silver cadmium aluminum sulfide AgCd₂AlS₄ [I4̄2m] by DFT-r2SCAN -> c_v at 298 K 0.369 J/(g K)